HSE predicts that C-site Pb (Pb_{C}) in zinc-blende carborundum (q = +3, spin state 2S = 3) (remark: its small supercell probably lowers the symmetry; from a small supercell, whose images affect the defect strongly) has a shortest Pb–Si distance around Pb (×4) of 2.40 Å and a Pb–Si bond-stretching stiffness for each of the 4 Si atoms closest to Pb of 12.7 eV/Å².